Computed values

Nickel incorporated on the aluminum sublattice (NiAl) in ScAl₇N₈ [Cm] (chemically ordered alloy, 2a site, 4 N neighbors, mean bond length 1.91 Å) was studied in r2SCAN (remark: this charge state isn't settled), where its Bader charge of the Ni atom in charge state +2 equals 1.19 e and its Bader charge of the Ni atom in charge state +1 equals 1.19 e.

Nickel incorporated on the aluminum sublattice (NiAl) in InAl₇N₈ [Cm] (chemically ordered alloy, 2a site, 4 N neighbors, mean bond length 1.91 Å) was studied in r2SCAN, where its Bader charge of the Ni atom in charge state +2 equals 1.20 e, its Bader charge of the Ni atom in charge state +1 equals 1.19 e, its Bader charge of the Ni atom in charge state 0 equals 1.18 e, its Bader charge of the Ni atom in charge state -1 equals 1.01 e and its Bader charge of the Ni atom in charge state -2 equals 0.52 e.

Within r2SCAN, a nickel interstitial (Niᵢ) in o-hafnium oxide [Pca2₁] is found to have a Bader charge of the Ni atom in charge state +4 of 1.45 e, a Bader charge of the Ni atom in charge state +3 of 1.31 e, a Bader charge of the Ni atom in charge state +2 of 1.14 e, a Bader charge of the Ni atom in charge state +1 of 0.69 e, a Bader charge of the Ni atom in charge state 0 of 0.27 e and a Bader charge of the Ni atom in charge state -2 of -0.37 e.

A nickel interstitial (Niᵢ) in rhombohedral molybdenum disulfide was studied in r2SCAN+rVV10, where its Bader charge of the Ni atom in charge state +1 equals 0.53 e and its Bader charge of the Ni atom in charge state 0 equals 0.42 e.

Within r2SCAN+rVV10, a top Ni atom (originally bonded to 5 Cl) carrying 1 en (en = ethylenediamine) on NiCl₂ (101̄4) surface (lateral cell area of 1.44 nm²) is found to have a net Bader charge on the Ni atom of 1.13 e, a total ligand charge from Bader analysis of 0.26 e, a distance the Ni atom is displaced outwards of 0.19 Å, a minimum Ni-surface bond length of 2.33 Å and a remaining surface coordination of the Ni atom, ligands excluded of 5.

Nickel incorporated on the gallium sublattice (NiGa) in hexagonal gallium nitride was studied in r2SCAN (remark: this charge state isn't settled), where its Bader charge of the Ni atom in charge state +1 equals 1.21 e.

Within HSE06, substitutional defect Ni_W in an unsupported 2H-WS₂ sheet one monolayer thick (remark: such sites, shapes and spins missed their lab check) is found to have a QB(Ni) at q = -1 of 0.79 e, a total spin magnetisation (q = -2) of 4 μB, a nearest-neighbour Ni–S distance in charge state -2 of 2.28 Å and a QB(Ni) at q = -2 of 0.75 e.

Within r2SCAN+rVV10, a nickel interstitial (Niᵢ) in 2H-molybdenum diselenide [P6₃/mmc] is found to have a Bader charge of the Ni atom in charge state +1 of 0.33 e and a Bader charge of the Ni atom in charge state 0 of 0.24 e.

Within r2SCAN, nickel incorporated on the cadmium sublattice (NiCd) in zinc-blende cadmium sulfide is found to have a Bader charge of the Ni atom in charge state +1 of 0.91 e and a Bader charge of the Ni atom in charge state 0 of 0.89 e.

Within r2SCAN+rVV10, nickel incorporated on the aluminum sublattice (NiAl) in aluminum antimonide [F4̄3m] is found to have a Bader charge of the Ni atom in charge state 0 of 0.11 e, a Bader charge of the Ni atom in charge state -1 of 0.10 e and a Bader charge of the Ni atom in charge state -2 of -0.06 e.

A nickel interstitial (Niᵢ) in α-beryllium oxide was studied in r2SCAN (remark: may be far off, from a poor partition), where its Bader charge of the Ni atom in charge state +3 equals 1.35 e, its Bader charge of the Ni atom in charge state +2 equals 1.13 e, its Bader charge of the Ni atom in charge state +1 equals 0.56 e, its Bader charge of the Ni atom in charge state 0 equals -0.19 e, its Bader charge of the Ni atom in charge state -1 equals -0.18 e and its Bader charge of the Ni atom in charge state -2 equals -0.21 e.

Within r2SCAN+rVV10, interstitial Ni in GeAsSe [Pnna] is found to have a Bader charge of the Ni atom in charge state +1 of 0.38 e and a Bader charge of the Ni atom in charge state 0 of 0.03 e.

Within r2SCAN+rVV10, interstitial Ni in alpha-GeTe [R3m] is found to have a Bader charge of the Ni atom in charge state 0 of -0.09 e.

Within r2SCAN+rVV10, a nickel interstitial (Niᵢ) in arsenic triselenide [C2/m] is found to have a Bader charge of the Ni atom in charge state +2 of 0.67 e, a Bader charge of the Ni atom in charge state +1 of 0.36 e and a Bader charge of the Ni atom in charge state 0 of 0.21 e.

Nickel incorporated on the aluminum sublattice (NiAl) in In₃AlAs₄ [P4̄3m] (alloy with ordered site occupancies) was studied in r2SCAN+rVV10, where its Bader charge of the Ni atom in charge state 0 equals 0.38 e and its Bader charge of the Ni atom in charge state -1 equals 0.39 e.

A top Ni atom (originally bonded to 5 O) carrying 2 CH3COO (the surface has 2 H on its O atoms) on bare NiO(100) (1.38 nm² cell) was studied in r2SCAN+rVV10, where its net Bader charge on the Ni atom equals 1.25 e, its total ligand charge from Bader analysis equals -1.41 e, its distance the Ni atom is displaced outwards equals 1.08 Å, its minimum Ni-surface bond length equals 1.96 Å and its remaining surface coordination of the Ni atom, ligands excluded equals 2.

Within r2SCAN, nickel incorporated on the gallium sublattice (NiGa) in monoclinic gallium oxide (4i site, CN = 6 (O), mean d = 2.00 Å) is found to have a Bader charge of the Ni atom in charge state +1 of 1.60 e, a Bader charge of the Ni atom in charge state 0 of 1.50 e and a Bader charge of the Ni atom in charge state -1 of 1.32 e.

Nickel incorporated on the titanium sublattice (NiTi) in tetragonal barium titanate [P4mm] was studied in r2SCAN (remark: the perfect host is probably unstable at 0 K), where its Bader charge of the Ni atom in charge state 0 equals 1.52 e and its Bader charge of the Ni atom in charge state -2 equals 1.31 e.

Interstitial Ni in ZrO2 [Pca21] was studied in r2SCAN, where its Bader charge of the Ni atom in charge state +4 equals 1.45 e, its Bader charge of the Ni atom in charge state +3 equals 1.30 e, its Bader charge of the Ni atom in charge state +2 equals 1.15 e, its Bader charge of the Ni atom in charge state +1 equals 0.72 e, its Bader charge of the Ni atom in charge state 0 equals 0.34 e and its Bader charge of the Ni atom in charge state -2 equals -0.23 e.